Calculated properties

aqueous cleavage of the Ge-O bond of Ge(GeH3)(OH)2-OGeH3 (a cluster model of germanium's native oxide) by F⁻, 3 further explicit waters, etchant at 1 mol/L, associative path by PBE0-D3(BJ)/SMD//B3LYP-D4 (remark: this method missed its lab check; the change with temperature is unreliable) → log10 of the Eyring rate constant per bond (s⁻¹) at 80 °C and 1 M etchant 0.0
β-Ga2O3:Mn (C2/m) with [Mn] = 3.2×10²¹ cm⁻³ (8.33% of the Ga sites), periodic array of neutral dopants, site beside 6 O, at the undoped r2SCAN lattice, site symmetry m, no spin-orbit coupling by TASK on r2SCAN geometries (remark: not checked against measurements; another form is close in energy, and other methods may prefer it) → ΔE_VBM (doped minus undoped, host cores aligned) 0.012 eV, VBM spectral weight 81 %, proportion of the VBM wavefunction residing on Mn 3.4 %, valence band edge spin splitting (minority minus majority) 0.000 eV, ΔEC on doping (host-core aligned) 0.212 eV, CBM spectral weight 96 %